{"compound": "CdAlBiTe", "space_group": "R3m, No. 160", "method": "SevenNet-0 (machine-learned potential)", "volume [Å3/atom]": 35.1}
{"compound": "TaCrAlC", "space_group": "P-6m2, No. 187", "method": "PET-OMat-S (machine-learned potential)", "volume [Å3/atom]": 13.1}
{"compound": "Mo2WVSe5Te3", "space_group": "Pm, No. 6", "method": "rev-vdW-DF2", "volume [Å3/atom]": 22.4}
{"compound": "AsSeCl", "space_group": "C2/m", "method": "rVV10", "volume [Å3/atom]": 25.3}
{"compound": "Co2NiCu3", "space_group": "P3m1", "method": "EAM (force field)", "volume [Å3/atom]": 11.5}
{"compound": "In3AlN2P2", "space_group": "Cm, No. 8", "method": "r2SCAN meta-GGA", "volume [Å3/atom]": 19.0}
{"compound": "Ta2W3Mo2", "space_group": "R-3m, No. 166", "method": "PET-OMat-S (machine-learned potential)", "volume [Å3/atom]": 16.5}
{"compound": "HfZr2S5Te", "space_group": "P1", "method": "r2SCAN+D3(BJ)", "volume [Å3/atom]": 24.5}
{"compound": "CdI2-type HfSe2", "method": "DFT-LDA", "volume [Å3/atom]": 22.9}
{"compound": "BaMgZn2Ga2", "space_group": "P-3m1, No. 164", "method": "DFT (PBEsol)", "volume [Å3/atom]": 21.5}
{"compound": "Mn2Co3PtNi2", "space_group": "Cmmm, No. 65", "method": "r2SCAN meta-GGA", "volume [Å3/atom]": 12.2}
{"compound": "SrGaAlS4", "space_group": "P4/nbm, No. 125", "method": "DFT (PBEsol)", "volume [Å3/atom]": 22.9}
{"compound": "ordered Ta0.25Nb0.75Mo", "space_group": "P2/m, No. 10", "method": "DFT-LDA", "volume [Å3/atom]": 16.0}
{"compound": "Cu2HgGeS3Se", "space_group": "Cm, No. 8", "method": "HSE06 hybrid DFT", "volume [Å3/atom]": 21.0}
{"compound": "Sc5Rh6Ga", "space_group": "Immm", "method": "MACE-MPA-0 (machine-learned potential)", "volume [Å3/atom]": 16.2}
{"compound": "In3GaAl2AsSb5", "space_group": "P1, No. 1", "method": "r2SCAN meta-GGA", "volume [Å3/atom]": 30.9}
{"compound": "Mg5Ag6Pb", "space_group": "C2/m, No. 12", "method": "DFT (PBEsol)", "volume [Å3/atom]": 18.5}
{"compound": "Sn2SO3", "space_group": "R-3m, No. 166", "method": "MACE-MPA-0 (machine-learned potential)", "volume [Å3/atom]": 17.1}
{"compound": "Li6TaNbO8", "space_group": "Pm, No. 6", "method": "DFT (PBEsol)", "volume [Å3/atom]": 11.1}
{"compound": "Au3Sb", "space_group": "Pmmn, No. 59", "method": "DFT (PBEsol)", "volume [Å3/atom]": 19.3}
{"compound": "Pd2Te3", "space_group": "R-3m, No. 166", "method": "r2SCAN+rVV10", "volume [Å3/atom]": 23.6}
{"compound": "NbWMo", "space_group": "I4mm", "method": "DFT (PBEsol)", "volume [Å3/atom]": 16.1}
{"compound": "wurtz-stannite Ag2ZnSiS4", "method": "PET-OMat-S (machine-learned potential)", "volume [Å3/atom]": 21.3}
{"compound": "SrAgZn", "space_group": "P-62m, No. 189", "method": "r2SCAN meta-GGA", "volume [Å3/atom]": 24.7}